{"formula": "Sn2SiGeS4Se4", "sg": "P1", "xc": "rev-vdW-DF2", "formation energy [eV per atom]": -0.35}